First-principles data

[PBEsol on r²SCAN geometries] interstitially incorporated Si in amorphous Ta₂N, inserted into the largest voids, then relaxed, average over sites (remark: not checked against measurements; a learned potential made the glass; the glass settled further at some sites; an estimate, as the glass settled further at some sites): solution energy with respect to elemental bulk Si = -0.61 eV
[r²SCAN] Zr segregated at the Σ5 (310)[001] symmetric tilt grain boundary in fcc Rh, one solute per 0.91 nm² of GB, occupying the Rh site that is most compressed (remark: this method missed its lab check): energy of the segregated solute minus that of the solute on a substitutional site in bulk Rh = -0.25 eV
[r²SCAN+rVV10] Ga/Gd co-doped rocksalt AlN with 8.33% Ga and 8.33% Gd on the cation sites, no applied stress, one SQS realization with cell contents Al₄₀Ga₄Gd₄N₄₈: average Bader charge per Al atom = 2.53 e, average Bader charge per Gd atom = 1.89 e, average Bader charge per Ga atom = 1.73 e, average Bader charge per N atom = -2.41 e
[LAK on r²SCAN geometries] non-crystalline In-Ga oxide of metal composition In:Ga = 1:1, O atom (bonded to 3 In; 3.83 Å from the defect) at interstitial H (charge -1; as H on metal; nearest metals Ga at 1.6 Å, In at 2.0 Å, Ga at 2.7 Å, In at 2.7 Å and Ga at 3.3 Å) (remark: such values missed their lab check; a learned potential made the glass; usually not the lowest form at this charge): ¹⁷O quadrupolar coupling constant C_Q = 3.99 MHz
[CCSD(T)//ωB97X-D3(BJ)] gaseous Hf(vinyl)4, name: tetravinylhafnium (remark: not checked against measurements): vertical ionization energy = 9.32 eV, IE_ad (rearranged cation structure) = 5.73 eV, electron affinity E(optimized neutral) − E(optimized anion) = 0.36 eV, E(neutral) − E(anion) at the anion's equilibrium geometry = 0.57 eV
[r²SCAN ΔSCF on r²SCAN+rVV10 geometries] bare Si0.5Ge0.5(100), with buckled dimers (p(2×2)), C atom (in C5MoO5; bonded to O and Mo; one of 5 alike) of reacted Mo(CO)6 (split into C5MoO5 (on Ge and Si) and CO (on Si)), coverage 0.82 per nm² (remark: its lab check passed, but had no case like this; one random arrangement of the alloy; other products may be lower; less sure, as electrons probably drifted into a level that the hole pulls down): C 1s core-level binding energy (CLBE, from the surface's pre-adsorption vacuum level, aligned to one measured peak) = 291.55 eV
[LAK on r²SCAN geometries] non-crystalline Ga-Zn oxide of metal composition Ga:Zn = 2:1, O atom (bonded to 2 Ga and 1 Zn; 3.27 Å from the defect) at interstitial H (charge -1; as H on metal; nearest metals Zn at 1.6 Å, Zn at 1.7 Å, Zn at 2.8 Å, Ga at 3.0 Å and Zn at 3.1 Å) (remark: such values missed their lab check; a learned potential made the glass; usually not the lowest form at this charge): ¹⁷O quadrupolar coupling constant C_Q = 4.71 MHz
[r²SCAN+rVV10] hydroxylated α-Al₂O₃(0001) surface bearing 15.3 bridging OH per nm², reaction O-H* + O-Ta(NtBu)(NEt2)2* → (O)2Ta(NtBu)(NEt2)* + HNEt2 (later ligand exchange; following O-H* + Ta(NtBu)(NEt2)3 → O-Ta(NtBu)(NEt2)2* + HNEt2; the grafted Ta is bonded to one O and two OH of the surface), slab area 1.37 nm² per cell: TS bond length of the new H-N bond = 1.26 Å, TS bond length of the scissile O-H bond = 1.25 Å, TS bond length of the scissile Ta-N bond = 2.16 Å, lower limit of the transition-state imaginary vibrational frequency = 577 cm-1
[r²SCAN on HSE06 geometries] monoclinic HfO₂, defect pair of lithium at an interstitial site and yttrium on the hafnium site, charge state +1, total spin 1/2, approximate point group C1 (remark: a lower, rearranged state exists): total net spin on hafnium atoms = -0.05 electrons, total net spin on lithium atoms = 0.00 electrons, total net spin on oxygen atoms = 1.05 electrons, total net spin on yttrium atoms = -0.01 electrons
[rev-vdW-DF2] the reaction Ru(tmm)(CO)2* → Ru(tmm)(CO)* + CO* on Al/Ru-terminated RuAl(110), tmm: trimethylenemethane: transition-state Ru–C bond length for the bond being broken = 2.42 Å, imaginary frequency of the transition state (magnitude, rigid slab) = 220 cm-1, Bader charge on the adsorbate in the transition state (net) = -2.28 e, zero-point vibrational energy correction to the forward reaction barrier = -0.01 eV
[transition-state theory on RPBE with PBEsol's prefactor] Cu/Nb(110), single adatom at a close-packed step (remark: the same calculation in r2SCAN+rVV10 missed its lab check on barriers; the slab's magnetism may be an artefact): rate constant k(25 °C) per path for descent of the step by hopping = 12000 s⁻¹, rate constant k(100 °C) per path for descent of the step by hopping = 510000 s⁻¹, rate constant k(250 °C) per path for descent of the step by hopping = 3.7e+07 s⁻¹, rate constant k(400 °C) per path for descent of the step by hopping = 4e+08 s⁻¹
[r²SCAN on r²SCAN+rVV10 geometries] low-cristobalite SiO₂ (101) facet terminated by single silanols at 4.9/nm², C atom (in C9H22O4V; bonded to 3 H and C; one of 6 alike) of the adsorbed product of the step O-H* + VO(OiPr)3 → O-V(OH)(OiPr)3*, coverage 0.61 × 10¹⁴ cm⁻² (remark: the product may have lower forms): ground-state Bader charge of C = 0.03 e, Bader charge on core-ionised C, counting the hole's positive charge = -1.12 e, ΔN_Bader of the adsorbate (core-hole state minus ground state, overestimates charge transfer) = 0.07, range of initial-state C 1s core-level shifts among like atoms (max − min) = 0.44 eV
[transition-state theory on PBEsol with r²SCAN+rVV10's prefactor] lone Ag adatom on 1.5% biaxially compressed Pt(111) (remark: not checked against measurements): Γ_hop per path in the easiest direction at 25 °C = 1.5e+10 s⁻¹, Γ_hop per path in the easiest direction at 100 °C = 3.8e+10 s⁻¹
[RPBE//rev-vdW-DF2] formation of CHC* and H* from adsorbed CH₂C on (010)-oriented ScSi with Sc/Si surface termination (Miller indices for c < a < b) (remark: not checked against measurements): ΔrE for separately adsorbed species = 0.14 eV
[ωB97M-V//r²SCAN+rVV10] (110)-oriented MgF₂ surface, ligand transfer F* + SiCl4 → Cl* + SiFCl3, which hands Cl to a top Mg atom (originally bonded to 5 F), 1.58 nm^2 surface supercell (remark: not checked against measurements): E(most strongly bound state found) − E(separated reactants) = -1.11 eV
[HSE06 ΔSCF] amorphous Al2O3 on amorphous In3GaZn2O8, O atom (bonded to 2 Al at 1.93 to 1.98 Å, 1 Zn at 1.98 Å and 1 In at 2.18 Å; 3.0 Å from the defect's centre; 0.5 Å into the amorphous In3GaZn2O8 from the interface) at an In vacancy with added H (charge -2; 2.3 Å into the amorphous In3GaZn2O8 from the interface) in a stack (remark: atoms' shifts narrowly missed their lab check; one small model of the interface; includes a wider rearrangement of the stack; atoms move off their sites): O 1s chemical shift relative to the same atom in the absence of the defect = -0.21 eV